DFT results

1. Ca8 Mg1 Rh2 (space group C2/m, monoclinic): r²SCAN ħω_p 2.66 eV, RMS Fermi velocity 3.68 ×10⁵ m/s, ρ0 × λ 27.2 ×10⁻¹⁶ Ω m², minimum plasma frequency 2.52 eV, largest principal plasma frequency 2.87 eV, ρ0λ along the best axis 22.8 ×10⁻¹⁶ Ω m²
2. Cu1 S3 Sr1 Y1 (space group Pnma, orthorhombic): r²SCAN shifted to the HSE06 gap calculated absorption onset energy minus bandgap 0.62 eV, threshold energy for direct absorption of 10 per micrometer 3.94 eV, direct optical absorption coefficient α at λ = 589 nm 0.00 per μm, ideal PCE at 0.5 μm absorber thickness (direct transitions only) 5.7 %
3. AgPu(SO4)2 (space group C2/m): r²SCAN+U net spin moment 0.42 Bohr magnetons per atom
4. Ni1 Rh1 Sn1 Ti1 (space group F-43m, cubic): r²SCAN g(EF) 0.86 per eV per atom